Computed values

[SevenNet-l3i5 (machine-learned potential)] Ru-Ir-Ag compound Ru2Ir3Ag3 [Pmm2, No. 25] (remark: without LO-TO splitting): highest-frequency Γ mode without LO–TO splitting = 200 1/cm
[DFT (PBEsol)] Mo-Ag-Ni-Al compound Mo2Ag2NiAl3 [P4mm, No. 99] (remark: without LO-TO splitting): highest-frequency Γ mode without LO–TO splitting = 374 1/cm